Computed values

r2SCAN predicts that Li1 N1 Sr1 (space group No. 131) has a calculated bandgap energy of 0.59 eV. r2SCAN gives Ca2ZnSi3 (space group Imm2) a mass per unit volume of 3.07 g/cm³, an energy relative to competing phases of 10 meV/atom, a cohesive energy of the solid of 3.76 eV per atom and a total density of states (TDOS) at EF of 0.26 per eV per atom. r2SCAN predicts that Ca1 N2 Zr1 (space group No. 166) has a calculated bandgap energy of 0.83 eV. HSE06 predicts that TlAsTe2 (space group R-3m) has a calculated Eg^dir of 0.69 eV.